Calculated properties

formula & space group & functional & result \\
\hline
Li3SbO4 & P2/c & DFT-r2SCAN & dE_g/dP 44.3 meV/GPa; calculated hydrostatic deformation potential of the gap (dE_g/dlnV) -4.28 eV; calculated volume deformation potential of the minimum direct band gap -4.79 eV; bulk modulus B 96.4 GPa \\
Ag7Zn3Ga2 & Fmmm & DFT-r2SCAN & Ag–Ga nearest-neighbor distance 2.82 Å; Ag–Zn nearest-neighbor distance 2.82 Å; minimum Ag–Ag interatomic distance 2.84 Å \\
6H-Ba3YRu2O9 & - & r2SCAN shifted to the HSE06 gap & refractive index at 589 nm (E ⊥ c) 2.02; index of refraction for c-polarized light (589 nm) 2.81 \\
Ca3YS4 & Pmmm & DFT-r2SCAN & CIE L* 29; CIELAB a* -4; b* value -16; colour coordinate C* (CIELAB) 17 \\
BaCaAuN & Cmcm & DFT-r2SCAN & bulk modulus B_0 49 GPa \\
TlS2O6F2 & P-3 & r2SCAN+rVV10 & volume 15.5 A^3/atom \\
La2RhIr3Sn4 & P-4m2 & DFT-r2SCAN & 5d-projected electron count per Ir site in the occupied bands 8.2; normalized first moment of the occupied Ir 5d projected density of states about E_F -2.55 eV; 5s-projected electron count per Sn site in the occupied bands 1.3; normalized first moment of the occupied Sn 5s projected density of states about E_F -8.00 eV; 5p-projected electron count per Sn site in the occupied bands 2.6; normalized first moment of the occupied Sn 5p projected density of states about E_F -3.37 eV \\
PtSeS & R-3m & r2SCAN+rVV10 & effective mass of conduction electrons within the a–b plane 0.33 m0; electron effective mass along c 0.34 m0 \\
Ba2Ag5Al4Ge & Amm2 & DFT-r2SCAN & heat of formation -0.31 eV/atom \\
TiCuGa & P-6m2 & DFT-r2SCAN & absorptive part ε_2 of the interband dielectric function averaged from 800 to 2500 nm 31 \\
TlSeS & C2 & r2SCAN+rVV10 & S quadrupolar coupling magnitude 36.0 MHz; highest-frequency S NQR line 19.6 MHz \\
BaInSn & P-6m2 & DFT-r2SCAN & calculated bandgap energy 0.00 eV \\
CaCoSnO4 & Imma & r2SCAN+U & heat of formation -2.14 eV/atom \\
La2ScIn3 & P4/mmm & DFT-r2SCAN & elastic constant C11 67.6 GPa; elastic constant C12 47.8 GPa; elastic constant C13 48.4 GPa; elastic constant C33 84.6 GPa; elastic constant C44 43.7 GPa; elastic constant C66 45.7 GPa \\
Ba3P3I2 & Pnma & r2SCAN+rVV10 & density of states at the Fermi energy including spin-orbit interaction 0.17 per eV per atom \\
SrCaPd2Zn2 & P-3m1 & DFT-r2SCAN & zz component of the Sr electric-field-gradient tensor in its principal axis system -4.22 ×10²¹ V/m²; asymmetry parameter η of the Sr EFG tensor 0.00; Sr quadrupolar coupling magnitude 31.1 MHz; highest-frequency Sr NQR line 5.19 MHz; zz component of the Ca electric-field-gradient tensor in its principal axis system -0.49 ×10²¹ V/m²; asymmetry parameter η of the Ca EFG tensor 0.00 \\